LDA predicts that the MgCuP(100) surface (space group Pnma) (9.7 Å film) (remark: doubtful: it includes the strain energy of another functional's geometry) has an E_surf of 1.29 J/m². PBE predicts that the CaF₂(010) surface (space group Pmc2₁) (4.2 Å film) has an E_surf of 0.54 J/m². Measurements on CaF2 (fluorite, Fm-3m) find a surface energy of 0.45 J/m² (controlled cleavage). PBE gives the (001) surface of FeB-type HfSi (space group Pnma) (10.5 Å film) an E_surf of 2.31 J/m². AM05 gives the Li₂AuGa(110) surface (space group F4̄3m) (6.5 Å film) (remark: doubtful: it includes the strain energy of another functional's geometry) an E_surf of 1.04 J/m². PBEsol predicts that the (10-10) surface of Hf2ZrC3 (space group P-3m1) (8.5 Å film) has an E_surf of 4.22 J/m². r2SCAN gives the InGaAlP₃(112̄0) surface (space group P3m1) (7.9 Å film) (remark: doubtful: it includes the strain energy of another functional's geometry) an E_surf of 0.81 J/m². PBEsol gives the (100) surface of FeNiSi2 (space group P21) (13.4 Å film) (remark: doubtful: it includes the strain energy of another functional's geometry) an E_surf of 1.93 J/m². PBE gives the (110) surface of rock-salt TiN (space group Fm-3m) (7.5 Å film) an E_surf of 2.69 J/m². PBE gives the In₂GaSb₃(010) surface (space group Imm2) (20.7 Å film) an E_surf of 0.38 J/m². PBE+D3(BJ) predicts that the (11-20) surface of CdHgSTe (space group P3m1) (8.7 Å film) (remark: doubtful: it includes the strain energy of another functional's geometry) has an E_surf of 0.26 J/m². PET-OMat-S (machine-learned potential) gives the m-HfO₂(010) surface (7.8 Å film) an E_surf of 2.45 J/m². SevenNet-l3i5 (machine-learned potential) gives the (11-20) surface of TiTaC2 (space group R-3m) (9.3 Å film) an E_surf of 2.99 J/m². PBE+D3(BJ) gives the phenacite-type Ge₃N₄(0001) surface (6.2 Å film) (remark: doubtful: it includes the strain energy of another functional's geometry) an E_surf of 2.12 J/m². PBEsol predicts that the Ti₃CN₂(001) surface (space group Immm) (13.5 Å film) has an E_surf of 2.96 J/m². PBE gives the ordered NiGe₀.₅Si₀.₅(110) surface (space group Pmm2) (11.4 Å film) an E_surf of 0.72 J/m². LDA gives the ordered PbS₀.₆Se₀.₄(112̄0) surface (space group R3̄m) (8.5 Å film) (remark: doubtful: it includes the strain energy of another functional's geometry) an E_surf of 0.44 J/m². PBEsol predicts that the tetragonal BaNi₂As₂(100) surface (space group I4/mmm) (6.2 Å film) (remark: doubtful: it includes the strain energy of another functional's geometry) has an E_surf of 1.11 J/m². PBE predicts that the ordered CdS₀.₅Se₀.₅(112̄0) surface (space group P3m1) (4.3 Å film) has an E_surf of 0.22 J/m². PET-MAD-S 1.6 (machine-learned potential) predicts that the TaGeSi(0001) surface (space group P3₂12) (6.7 Å film) has an E_surf of 1.99 J/m². PET-OMAD-S+D3(BJ) (machine-learned potential) predicts that the (11-20) surface of InGaPAs (space group P3m1) (4.1 Å film) has an E_surf of 0.79 J/m². PBE predicts that the MoPt2-type VPt₂(010) surface (3.8 Å film) (remark: doubtful: it includes the strain energy of another functional's geometry) has an E_surf of 2.72 J/m². optB88-vdW gives the fergusonite YNbO₄(110) surface (4.8 Å film) (remark: doubtful: it includes the strain energy of another functional's geometry) an E_surf of 1.31 J/m². revPBE gives the Sn₃Ge₃SeS₂Te₃(010) surface (space group Cm) (6.2 Å film) (remark: doubtful: it includes the strain energy of another functional's geometry) an E_surf of 0.29 J/m². r2SCAN+D3(BJ)-ATM predicts that the MoRu(110) surface (space group Pm3̄m) (6.6 Å film) (remark: doubtful) has an E_surf of 2.51 J/m². LDA gives the (11-20) surface of Ga2AsBi (space group P3m1) (6.5 Å film) an E_surf of 0.49 J/m². PET-MAD-S 1.6 (machine-learned potential) gives the (10-10) surface of L11 PtCu (space group R-3m) (6.3 Å film) an E_surf of 2.11 J/m². PBEsol gives the Sc₂O₃(0001) surface (space group R3̄c) (7.1 Å film) an E_surf of 1.24 J/m². PBEsol gives the Sc₂AlN₃(001) surface (space group Immm) (9.2 Å film) an E_surf of 2.75 J/m². rev-vdW-DF2 gives the α-SnS(110) surface (5.7 Å film) (remark: doubtful: it includes the strain energy of another functional's geometry) an E_surf of 0.57 J/m². PBE+D3(BJ) predicts that the Al₂AsBi(112̄0) surface (space group R3m) (4.2 Å film) (remark: doubtful: it includes the strain energy of another functional's geometry) has an E_surf of 0.55 J/m². PBEsol+D3(BJ) predicts that the (110) surface of chalcopyrite MgSnAs2 (space group I-42d) (4.3 Å film) (remark: doubtful: it includes the strain energy of another functional's geometry) has an E_surf of 0.75 J/m². SevenNet-l3i5 (machine-learned potential) gives the (100) surface of CePt2Si2 (space group P4/nmm) (8.4 Å film) an E_surf of 1.17 J/m².